Compound; Space group; Case; Functional; Remark; Average Al–O bond length over 3 bonds to the defect Al [Å]
wurtzite ZnO; P63mc; Al on Zn's site next to a vacancy of Zn, charge -1, C1 symmetry; HSE06 at r2SCAN's lattice; the defect has a further local mode, which wasn't calculated; 1.773